First-principles data

compound & space group & theory & result \\
\hline
trigonal Ti$_{3}$LiSe$_{6}$ & P$\bar{3}$m1 & r²SCAN+rVV10 & nearest neighbours (Ti–Se) 2.54 Å; nearest neighbours (Li–Se) 2.67 Å \\
orthorhombic dicalcium diborate & P2$_{1}$2$_{1}$2$_{1}$ & r²SCAN & nearest neighbours (B–O) 1.35 Å; nearest neighbours (Ca–O) 2.31 Å \\
orthorhombic Mn$_{2}$Sr$_{2}$O$_{5}$ & Pbam & r²SCAN+U & nearest neighbours (Mn–O) 1.88 Å; nearest neighbours (Sr–O) 2.58 Å \\
szmikite (MnSO$_{4}$·H$_{2}$O) & - & r²SCAN+U & nearest neighbours (H–O) 0.99 Å; nearest neighbours (S–O) 1.47 Å; nearest neighbours (Mn–O) 2.13 Å \\
monoclinic ZrS$_{2}$I$_{2}$ & C2/m & r²SCAN+rVV10 & nearest neighbours (S–S) 2.06 Å; nearest neighbours (Zr–S) 2.59 Å; nearest neighbours (Zr–I) 2.94 Å \\
Sr2YNbO6 & Pn-3 & r²SCAN & nearest neighbours (Nb–O) 1.99 Å; nearest neighbours (Y–O) 2.23 Å; nearest neighbours (Sr–O) 2.53 Å \\
orthorhombic MnCs$_{2}$Te$_{2}$ & Ibam & r²SCAN+rVV10 & nearest neighbours (Mn–Te) 2.75 Å; nearest neighbours (Cs–Te) 3.80 Å \\
UTiNb2O10 & Fddd & r²SCAN & nearest neighbours (Nb–O) 1.78 Å; nearest neighbours (U–O) 1.78 Å; nearest neighbours (Ti–O) 1.92 Å \\
BaLaAuSe2S & Cmcm & r²SCAN+rVV10 & nearest neighbours (Au–S) 2.60 Å; nearest neighbours (Au–Se) 2.62 Å; nearest neighbours (La–S) 2.89 Å; nearest neighbours (Ba–S) 3.15 Å \\
rhombohedral indium(II) telluride & R$\bar{3}$m & r²SCAN+rVV10 & nearest neighbours (In–In) 2.78 Å; nearest neighbours (In–Te) 2.85 Å \\
rock-salt GaN & Fm-3m & r²SCAN & nearest neighbours (Ga–N) 2.11 Å \\
BeSiP2 & I-42d & r²SCAN & nearest neighbours (Be–P) 2.17 Å; nearest neighbours (Si–P) 2.25 Å \\
BaTiOF4 & Pbcm & r²SCAN & nearest neighbours (Ti–F) 1.85 Å; nearest neighbours (Ti–O) 1.85 Å; nearest neighbours (Ba–F) 2.68 Å \\
rhombohedral CaSrTeSe & R3m & r²SCAN+rVV10 & nearest neighbours (Ca–Se) 3.04 Å; nearest neighbours (Sr–Se) 3.13 Å; nearest neighbours (Ca–Te) 3.15 Å \\
Sr3CaS4 & P4/mmm & r²SCAN+rVV10 & nearest neighbours (Ca–S) 2.89 Å; nearest neighbours (Sr–S) 2.92 Å \\
Ca(PF6)F & P-1 & r²SCAN & nearest neighbours (P–F) 1.58 Å; nearest neighbours (Ca–F) 2.27 Å \\
rhombohedral ZnBiO$_{3}$ & R3 & r²SCAN & nearest neighbours (Zn–O) 2.02 Å; nearest neighbours (Bi–O) 2.11 Å \\
SiAs2Te4 & R-3m & r²SCAN+rVV10 & nearest neighbours (As–Te) 2.83 Å; nearest neighbours (Si–Te) 2.86 Å \\
tetragonal NiZnCaF$_{6}$ & P4$_{2}$nm & r²SCAN+U & nearest neighbours (Ni–F) 2.02 Å; nearest neighbours (Zn–F) 2.03 Å; nearest neighbours (Ca–F) 2.21 Å \\
CaLa2B10O19 & C2 & r²SCAN & nearest neighbours (B–O) 1.34 Å; nearest neighbours (La–O) 2.27 Å; nearest neighbours (Ca–O) 2.35 Å \\
Sn4S5 & I4/m & r²SCAN+rVV10 & nearest neighbours (Sn–S) 2.69 Å \\
hexagonal Nb$_{5}$N$_{6}$ & P6$_{3}$/mcm & r²SCAN & nearest neighbours (Nb–N) 2.14 Å \\
Li4(BH4)(NH2)3 & I213 & r²SCAN & nearest neighbours (N–H) 1.02 Å; nearest neighbours (B–H) 1.22 Å; nearest neighbours (Li–H) 2.00 Å; nearest neighbours (Li–N) 2.05 Å \\
monoclinic gadolinium disulfide & P2$_{1}$/c & r²SCAN & nearest neighbours (S–S) 2.14 Å; nearest neighbours (Gd–S) 2.79 Å \\
monoclinic Ru$_{3}$Ca$_{2}$O$_{8}$ & C2/m & r²SCAN & nearest neighbours (Ru–O) 1.96 Å; nearest neighbours (Ca–O) 2.30 Å \\
CdSeO4 & Pmn21 & r²SCAN & nearest neighbours (Se–O) 1.63 Å; nearest neighbours (Cd–O) 2.24 Å \\
orthorhombic MoZnMgO$_{4}$ & Imma & r²SCAN+U & nearest neighbours (Zn–O) 1.97 Å; nearest neighbours (Mo–O) 1.99 Å; nearest neighbours (Mg–O) 2.08 Å \\
KZn2(BO3)Cl2 & R32 & r²SCAN & nearest neighbours (B–O) 1.37 Å; nearest neighbours (Zn–O) 1.95 Å; nearest neighbours (Zn–Cl) 2.25 Å; nearest neighbours (K–Cl) 3.19 Å \\
tetragonal In$_{2}$Ba$_{3}$O$_{5}$Cl$_{2}$ & I4/mmm & r²SCAN & nearest neighbours (In–O) 2.07 Å; nearest neighbours (Ba–O) 2.72 Å; nearest neighbours (In–Cl) 3.08 Å \\
hcp cadmium metal & - & r²SCAN & nearest neighbours (Cd–Cd) 2.96 Å \\
rhombohedral Cr$_{3}$Al$_{2}$CuS$_{8}$ & R3m & r²SCAN & nearest neighbours (Al–S) 2.27 Å; nearest neighbours (Cu–S) 2.28 Å; nearest neighbours (Cr–S) 2.37 Å \\
rhombohedral InZn$_{2}$SbO$_{6}$ & R3 & r²SCAN & nearest neighbours (Sb–O) 1.98 Å; nearest neighbours (Zn–O) 1.98 Å; nearest neighbours (In–O) 2.12 Å \\